First-principles data

* Pd8RhSc (space group Amm2, orthorhombic): DFT-PBE largest atomic moment 0.87 μB, magnetisation 0.00 T, size of the spin polarisation at Fermi level 0.0 %, lead of parallel spins over the best other order -4 meV per magnetic atom
* AlIrCoFe (space group P4/nmm, tetragonal): DFT-r2SCAN largest atomic moment 3.21 μB, magnetisation 1.16 T, size of the spin polarisation at Fermi level 100 %, lead of parallel spins over the best other order 69 meV per magnetic atom